Simulation summary

r2SCAN+rVV10 run on Fe5Co2Pt2Ni(110) slab in P4mm, 3.8 Å slab finished: total magnetic moment per atom = 2.12 Bohr magnetons per atom
r2SCAN+SOC run on LaPdCuSn2(010) slab in P21/m, 6.7 Å slab finished: density of states within about 0.2 eV of the Fermi energy = 0.701 states/eV per atom
r2SCAN+D3(BJ) run on Hf4ZrSe8Te2 in Cm, isolated sheet, 1 monolayer finished: EA = 4.97 eV
r2SCAN+rVV10+SOC run on Ba2InGa7 in P-4m2, neutral point defect v_Ga (site 4 of 5), 30-atom cell, μ_i = μ_i(pure element) (remark: doubtful: it includes the strain energy of another functional's geometry) finished: E_f = 1.64 eV
PBEsol run on Cu2InAlS2Se2 in C2, (100) surface, 5.5 Å film finished: theoretical min. direct gap = 1.390 eV
r2SCAN0 run on BeZn4Te5 in R3m, point defect Bi_Zn (site 3 of 4), substituted fraction x = 1/16 finished: theoretical energy gap between occupied and unoccupied states = 0.847 eV, maximum local spin moment = 0.365 Bohr magnetons
rMS-RPBEl run on Ni9GeSb2 in P4/mmm (remark: doubtful: it includes the strain energy of another functional's geometry) finished: ΔE_f = -0.22 eV per atom
PBEsol run on HfZrSn in Pnma finished: volume = 21.3 Å³/atom